Within scalar-relativistic Hartree-Fock, an isolated neutral Kr–Hf atom pair (lowest electronic state found, unrestricted calculation) (remark: unlike r2SCAN's) is found to have a Nα − Nβ at R = 1.6 Å of 2.
A vacant Si site at the Shockley partial with a 90° angle between line and Burgers vector in Si (space group Fd-3m) (Burgers vector 1/6⟨112⟩, line along ⟨110⟩, glide plane (111), core structure: glide set, with the double-period reconstruction, one defect per 15.4 Å of line) was studied in HSE06 on r2SCAN geometries (remark: the same calculation in r2SCAN missed its lab check), where its segregation energy to the dislocation for charge state 0, sign chosen so that positive means attraction equals 2.14 eV.
SiPh(OMe)3 adsorbed on Mo(110), with half a layer of O in threefold hollows (2×1) (undissociated, 0.55 molecules/nm²) was studied in rev-vdW-DF2 (remark: not checked against measurements), where its adsorption energy, negative when adsorption is favourable equals -1.42 eV.
Within DFT-PBEsol, the band of the Al-As stretch of AsH bonded to Al and C (mixed with the motion of the slab's own bonds; one mode per cell) at the reacting site after the step AsH2C(CH3)3(g) → AsHC(CH3)3* + H* (at two bonded surface atoms (bare Al and bare As)) on clean AlAs(110) (lateral cell size 1.4 nm²) (remark: not checked against measurements; the product may have lower forms; rough, from few k-points) is found to have an in-plane IR intensity per cell (x + y) of 17 km/mol.
Within r2SCAN+rVV10//rev-vdW-DF2, WAl12 (space group Im-3) is found to have an enthalpy of formation at 298 K (harmonic approximation) of -0.063 eV per atom.
Within rev-vdW-DF2, layer of H adatoms on the (110) surface of RuAl with mixed Al-Ru termination (simulation cell of 1.01 nm² in the surface plane) is found to have a φ (coverage 9.9 nm⁻²) of 5.05 eV, a mean net charge per adsorbate from Bader analysis, coverage 9.9 per nm² of -0.37 e, a φ (coverage 11.8 nm⁻²) of 5.05 eV, a mean net charge per adsorbate from Bader analysis, coverage 11.8 per nm² of -0.36 e, a φ (coverage 13.8 nm⁻²) of 5.07 eV and a mean net charge per adsorbate from Bader analysis, coverage 13.8 per nm² of -0.36 e.
Within r2SCAN on r2SCAN+rVV10 geometries, an O atom (bonded to C) of gaseous carbon monoxide (CO) (gas phase, single molecule) is found to have an atoms-in-molecules (AIM) charge on O in the ground state of -1.15 e and a final-state Bader charge of O, including the core-hole charge of -0.57 e.
Within B3LYP-D4/C-PCM, the first transition state in the aqueous cleavage of the Si-Si bond of Si(SiH3)(OH)F-SiH3 (a cluster model of silicon) by F⁻ (3 further explicit waters, etchant at 1 mol/L, associative path; at this point: Si-F forms) is found to have a d(Si–Si) for the bond to the leaving group of 2.346 angstrom, an imag. freq. (abs. value) of 49 cm-1, a Si···F distance for the bond being formed of 2.185 angstrom and a ∠(forming bond, bond to LG) of 79 deg.
A Zn atom (bonded to 4 O; 3.44 Å from the defect) at an O vacancy (charge +2; the missing O was bonded to 2 In and 2 Zn; nearest metals In at 2.1 Å, Zn at 2.6 Å, Zn at 2.6 Å, In at 2.7 Å and Zn at 3.2 Å) in a-In-Zn-O (cation ratio In:Zn = 1:3) was studied in DFT-r2SCAN (remark: such values missed their lab check; a learned potential made the glass; includes a lasting rearrangement of the glass), where its ⁶⁷Zn NMR quadrupolar coupling parameter C_Q equals -18.4 MHz and its electric-field-gradient (EFG) asymmetry η equals 0.86.
Within DFT-r2SCAN, F on O's site in amorphous In-Ga oxide (In:Ga = 3:1) (at an O site originally bonded to Ga at 1.93 Å, Ga at 1.93 Å, In at 2.13 Å, Fermi level at the conduction band minimum, against ½F2 and ½O2) (remark: a learned potential made the glass; not checked against measurements; one site in one model) is found to have an energy required to form the defect in charge state +1 of -1.55 eV.
Within rev-vdW-DF2, Al(CH3)2Cl adsorbed on the Al-terminated (001) face of θ-CuAl2 after preadsorption of 6.8 CH3 species per nm² (simulation cell of 1.46 nm² in the surface plane) (remark: this method missed its lab check on clean surfaces; the surface itself rearranges) is found to have a surface binding energy of the adsorbate, Eb (negative if bound) of -0.55 eV.
Within ωB97M-V//r2SCAN+rVV10, the reaction O-[C3H9Si]* + Ru(EtCp)2 → O-Ru(EtCp)* + [C3H9Si]EtCp (Ru(EtCp)2 = bis(ethylcyclopentadienyl)ruthenium) at a full inhibitor layer of hexamethyldisilazane (bound by SiMe3(NHSiMe3) + H* → SiC3H9* + SiC3H11N; 2.8 per nm²), less one molecule per cell, on amorphous SiO2 with 4.1 OH per nm² (1.45 nm² cell) (remark: not checked against measurements; one patch of a glass that a learned potential made; the separated products may be too high; the slab has a lower form) is found to have a net reaction energy with reactants and products at infinite separation of 3.63 eV.
The P_O defect in α-Al2O3 (N↑ − N↓ equivalent to 1 μB at q = +2 and 0 μB at q = +1, higher-lying local minimum at q = +1) was studied in DD-r2SCAN (remark: one charge is never the lowest (negative U); such values missed their lab check), where its emission FWHM at 0 K for electron capture in charge state +2 equals 0.75 eV and its PL band width W(0 K) for hole capture by the +1 state equals 0.67 eV.
The reaction Si-F + HF → Si-F + HF of one molecule with one Si-F bond in FSG dielectric (SiOF) with [F] = 7 at.% (Si36F8O68) (at one 1.59 Å bond picked for a low product, with the attacked Si bonded to 1 F and 3 O, and the leaving F to 1 Si, at the transition state) was studied in r2SCAN+rVV10 (remark: the glass is a bond-switching model), where its imaginary normal-mode frequency with the remainder of the glass matrix immobilized equals 414 cm-1, its Si–F distance for the scissile bond (attacked to departing atom) equals 1.91 angstrom, its separation between the Si under attack and the incoming molecule's F equals 1.89 angstrom, its r(F_mol···H_transferred) equals 1.17 angstrom and its distance between the leaving-group fluorine and the transferring hydrogen equals 1.14 angstrom.
a free-standing (-101) film of 8 cation layers cut from monoclinic (P21/c) ZrO2 (with 3 H2O taken up on each face per 35 Å² cell) was studied in one-shot HSE06 on r2SCAN+rVV10 orbitals and geometries (remark: the same calculation in r2SCAN+rVV10 missed its lab check), where its surface energy per unit area (mean of both faces, relative to the crystal and free H2O at 0 K) equals -0.21 J m-2 and its average adsorption energy E_ads per H2O molecule, referenced to the clean slab (negative if favourable) equals -1.161 eV.
single Hf atom on suspended h-BN monolayer with a tetravacancy centred on one N whose 6 edge atoms are each terminated by one H was studied in RPBE on r2SCAN+rVV10 geometries (remark: not checked against measurements; a trap on the path costs more to leave), where its ΔE‡ for passage through the sheet, relative to the landing site equals 1.33 eV.
Within r2SCAN ΔSCF, an In atom (with a share of the trapped electrons; neighbours O at 2.09, 2.19 and 2.22 Å; nearest metal Zn at 2.75 Å; 2.31 Å from the defect) at interstitial H (charge -1; as a hydroxyl; nearest metals In at 2.3 Å, Zn at 2.4 Å, Zn at 2.5 Å, Zn at 2.5 Å and Zn at 2.6 Å) in a-In-Zn-O (cation ratio In:Zn = 1:5) (remark: not checked against measurements; a learned potential made the glass; metals trap two of the electrons, and in HSE06 such forms are almost never as stable as charge +1; without the cell's charged background, about 0.2 eV higher per unit of positive charge) is found to have a XPS chemical shift ΔEb of the In 3d level relative to its mean in the defect-free film of -0.24 eV.
Within HSE06 on r2SCAN geometries, an O atom (neighbours Ga at 1.80 Å (which has 3 O), Zn at 1.95 Å (4 O), In at 2.19 Å (6 O); 1.92 Å from the defect) at an O vacancy holding one H (charge 0; as H on metal; the missing O was bonded to 2 In, 1 Ga and 1 Zn; nearest metals Zn at 2.0 Å, In at 2.3 Å, In at 2.3 Å, Ga at 2.3 Å and Ga at 3.3 Å) in amorphous InGaZnO_x (In/Ga/Zn molar ratio 4/1/1) (remark: not checked against measurements; a learned potential made the glass; it may ionize in a larger cell; this form is never the stable one in HSE06) is found to have a ¹⁷O isotropic hyperfine coupling constant of -49.3 MHz, a ¹⁷O HFC tensor principal value of least magnitude of -37.6 MHz, a principal ¹⁷O hyperfine coupling constant of intermediate magnitude of -38.1 MHz and a principal value of A(¹⁷O) with the largest magnitude of -72.2 MHz.
the gas-phase reaction SnMe3(NH2) → SnMe3 + NH2 was studied in ωB97M-V//PBE0-D3(BJ) (remark: not checked against measurements), where its ΔH_diss(298 K) of the bond equals 324.4 kJ mol⁻¹, its ΔG (298 K, 1 bar) equals 280 kJ mol⁻¹, its ΔG (500 K, 1 bar) equals 250 kJ mol⁻¹ and its ΔG (700 K, 1 bar) equals 220 kJ mol⁻¹.
the reaction WCl6(g) + 2 SiCl4(g) + 7 H2(g) → WSi2(s) + 14 HCl(g) was studied in RPBE//rev-vdW-DF2 (remark: this method missed its lab check, putting depositions too far uphill), where its reaction energy without zero-point or thermal corrections equals 5.33 eV, its thermodynamic driving force as ΔG of reaction at 200 °C, each gas at 1 bar equals 2.21 eV, its thermodynamic driving force as ΔG of reaction at 300 °C, each gas at 1 bar equals 1.56 eV and its thermodynamic driving force as ΔG of reaction at 400 °C, each gas at 1 bar equals 0.92 eV.
Within DFT-r2SCAN, thin melt-quenched SiOCH film on fcc Cu(111) (layer coverage 62 nm⁻², mean over 2 configurations, surface supercell area 89 Å²) (remark: a learned potential made the layer) is found to have an average interfacial Cu-H bond length (added atoms to substrate) of 1.71 angstrom, an average interfacial Cu-O bond length (added atoms to substrate) of 2.23 angstrom and an average interfacial Cu-Si bond length (added atoms to substrate) of 2.54 angstrom.
Within optB88-vdW//rev-vdW-DF2, CHCOH(a) → CCOH(a) + H(a) on the Rh(211) facet (remark: not checked against measurements) is found to have a reaction energy at infinite separation of the adsorbed species of -0.15 eV.
The Cl_i defect in Ta2N (space group P-31m) (Cl at its most stable position, relative to Cl2 gas) was studied in r2SCAN+rVV10 on rescaled r2SCAN geometries (remark: not checked against measurements; the lowest interstitial has a host atom off its site, which may take a high barrier to reach), where its E_sol (no ZPE) equals 5.15 eV and its ZPE-corrected solution energy (ZPE from r2SCAN) equals 5.20 eV.
Within DFT-HSE06, As on O's site in monoclinic HfO2 (space group P21/c) (on the O site with 4 Hf neighbours at a mean 2.20 Å, net spin 0 μB at charge +3 and 1 μB at charge +2, in a metastable form at charge +2) (remark: it has rearranged away from the named sites; one charge is never the lowest (negative U); such energies were too low in their lab check) is found to have a vertical photoluminescence energy for electron capture at charge +3 of 0.42 eV and an optical ionization energy (vertical) for electron detrapping from charge +2 of 3.86 eV.